Calculated properties

Task: estimate the DFT (PBEsol) result for PtRh (space group R-3m).
Answer: bulk elastic modulus 293 GPa